First-principles data

Crystal; Case; Theory; Remark; Result
non-crystalline SiO2 with 4.1 surface OH groups per square nanometer; reaction O-H* + GaCl3 → O-GaCl2* + HCl, 1.45 nm² cell, gas at 10 Pa; transition-state theory on r2SCAN+rVV10; "this method missed its lab check on sticking probabilities; one patch of a glass that a learned potential made; the adsorbed and transition states count from slightly different forms of the surface; the reference surface relaxed to a lower form; the slab has a lower form"; "activation energy for reaction out of the adsorbed state from the Arrhenius equation at 250 °C 0.68 eV; log10 of the attempt frequency for reaction from the adsorbed state in s⁻¹ at 250 °C 11.9; log10 of the rate constant from the adsorbed state in s⁻¹ at 250 °C 5.3"
amorphous Al2O3 with 7.2 OH per nm²; "reaction [C5H9O2]* + MoO2Cl2 → Cl* + [C5H9O2]MoO2Cl* at a full inhibitor layer of pivalic acid (bound by tBuCOOH + OH* → C5H9O2* + H2O; 3.6 per nm²), 1.11 nm² cell, gas at 10 Pa"; transition-state theory on rev-vdW-DF2//r2SCAN+rVV10; "not checked against measurements; a higher saddle may lie on the way; an unconfirmed saddle; one patch of a glass that a learned potential made; the slab has a lower form; with estimated vibrations"; "activation energy for reaction out of the adsorbed state from the Arrhenius equation at 400 °C 2.42 eV; log10 of the rate constant from the adsorbed state in s⁻¹ at 400 °C -5.8; common logarithm of the rate coefficient for the reverse process (per second) at 400 °C 3.9; log10(r_fwd / s⁻¹) per site at 400 °C, reverse reaction neglected -17.1"